Calculated properties

TiCrN2 in P-3m1, indium incorporated on the chromium sublattice (site 2 of 2), 1 out of 12; r2SCAN (remark: not the ground state); lattice constant a: 2.997 Å; lattice constant c: 14.52 Å; mean distance from the doped site to its 6 nearest neighbours: 2.214 Å; change in volume per atom: 1.500 %